First-principles data

Crystal	Theory	Hirshfeld charge on the less positive Si at the reaction site in the product [e]	Hirshfeld charge on the more positive Si at the reaction site in the product [e]
the gas-phase insertion Si(CH3)4 + SiCl2 → CH3Si(CH3)2SiCl2CH3	ωB97X-D3(BJ)	0.27	0.28